Cs2Te2Se (Cc), temperature: 300 by Boltzmann equation in the hybrid HSE06 (remark: relaxed again to a volume 12% larger than its try's) => mean frequency-normalised phonon linewidth at 300 K from HSE06 Boltzmann transport 8.63 %
SrCu3Sn4O12 (Im-3) by Boltzmann equation in the hybrid HSE06 => mean frequency-normalised phonon linewidth at 300 K from HSE06 Boltzmann transport 1.09 %
ClF2V (C2/m, No. 12), temperature: 300 by Boltzmann equation in the hybrid HSE06+D3 => mean frequency-normalised phonon linewidth at 300 K from HSE06 Boltzmann transport 2.33 %, coherence (tunnelling) conductivity normalised to total κL at 300 K (HSE06 + BTE) 3.59 %
Cl2NiO6 (P21/c, No. 14), temperature: 300 by Boltzmann equation in the hybrid HSE06 => mean frequency-normalised phonon linewidth at 300 K from HSE06 Boltzmann transport 3.68 %, coherence (tunnelling) conductivity normalised to total κL at 300 K (HSE06 + BTE) 14.22 %